[BLYP] WCo5 (Cmmm): electronic DOS in a window of about ±0.2 eV centered on the Fermi energy = 1.271 states/eV per atom, degree of spin polarisation around EF = -24.96 %, largest atomic spin magnetic moment = 0.941 μB